DFT results

According to DFT (LDA), polar orthorhombic (Pca21) Hf0.5Zr0.5O2 with Zn on 6.25% of the cation sites and compensating vacancies on 3.12% of the O sites (stress-free, one quasi-random Hf15Zr15Zn2O62 cell) (remark: not checked against measurements) has a tr(ε∞)/3 of 5.24.